Simulation summary

thermal ALD of Cu on Cu(111) from Cu(hfac)(cod), then HI, then H2, doses: 10 Pa for 2 s then 100 Pa for 10 s then 100 Pa for 10 s, with 5 s purges, cod: 1,5-cyclooctadiene, hfac: hexafluoroacetylacetonate | a mean-field microkinetic model on rev-vdW-DF2 (worse than guessing on published processes) (remark: this model missed its lab check; the precursor already loosens a ligand as it lands; the model has no sink for the precursor's carbon, so any that stays limits growth; the precursor may go on decomposing, so the real window may end far lower; by-products leave only because the model's crowding weakens their binding; the window has gaps) | T_min of the ALD window (scan range 50–400 °C) 50 °C
thermal atomic layer deposition of Ru on Ru(101̄1) from Ru(chd)(CO)₃ and O₃, with the metal precursor dosed first, doses: 10 Pa for 2 s then 100 Pa for 10 s, with 5 s purges, chd: 1,3-cyclohexadiene | a mean-field microkinetic model on rev-vdW-DF2 (worse than guessing on published processes) (remark: this model missed its lab check; the precursor already loosens a ligand as it lands; the model has no sink for the precursor's carbon, so any that stays limits growth; saturation is unsure, as dense layers rebuild the surface; rests on which adsorbates are assumed to crowd each other; the precursor may go on decomposing, so the real window may end far lower; the film may be impure; by-products leave only because the model's crowding weakens their binding) | T_min of the ALD window (scan range 50–400 °C) 50 °C
ABC-type thermal ALD of Ni on Ni(111) (A = NiCl₂, B = O₂, C = H₂), doses: 10 Pa for 2 s then 100 Pa for 10 s then 100 Pa for 10 s, with 5 s purges | a mean-field microkinetic model on optB88-vdW//rev-vdW-DF2 (worse than guessing on published processes) (remark: this model missed its lab check; growth may be false or begin too cold, as the functionals may put it too far downhill) | T_min of the ALD window (scan range 50–400 °C) 100 °C | maximum ALD window temperature in a 50–400 °C scan 400 °C
thermal Rh ALD on a Rh(111) substrate with RhCp(CO)2 as the precursor, O₃ as the first co-reactant and H₂ as the second, doses: 10 Pa for 2 s then 100 Pa for 10 s then 100 Pa for 10 s, with 5 s purges | a mean-field microkinetic model on rev-vdW-DF2 (worse than guessing on published processes) (remark: this model missed its lab check; depends on steps whose barriers are unknown; the model has no sink for the precursor's carbon, so any that stays limits growth; the precursor may go on decomposing, so the real window may end far lower; the film may be impure) | T_min of the ALD window (scan range 50–400 °C) 100 °C
thermal-mode ALD Pt on Pt(111) (precursor: PtF₆, co-reactant: HCHO), doses: 10 Pa for 2 s then 100 Pa for 10 s, with 5 s purges | a mean-field microkinetic model on rev-vdW-DF2 (worse than guessing on published processes) (remark: this model missed its lab check; the precursor may go on decomposing, so the real window may end far lower; the film may be impure; by-products leave only because the model's crowding weakens their binding; near this end, the outcome rests on a by-product's vapour pressure, which is very unsure) | T_min of the ALD window (scan range 50–400 °C) 75 °C